| Formula | Case | Method | Remark | Total electron-impact ionization cross section at 70 eV [Å²] | Total electron-impact ionization cross section at 100 eV [Å²] | Total electron-impact ionization cross section at 200 eV [Å²] | Total electron-impact ionization cross section at 500 eV [Å²] | Total electron-impact ionization cross section at 1000 eV [Å²] |
|---|---|---|---|---|---|---|---|---|
| gaseous AlCl2(SMe) | name: dichloro(methanethiolato)aluminium | binary-encounter-Bethe (BEB) theory on Hartree-Fock orbitals with an ωB97M-V threshold | not checked against measurements | 14.9 | 14.1 | 10.8 | 6.14 | 3.67 |
| gaseous MoI2 | name: molybdenum diiodide | binary-encounter-Bethe (BEB) theory on Hartree-Fock orbitals with an ωB97M-V threshold | not checked against measurements; Hartree-Fock's electronic state may differ from DFT's | 15.2 | 14.0 | 10.4 | 5.80 | 3.45 |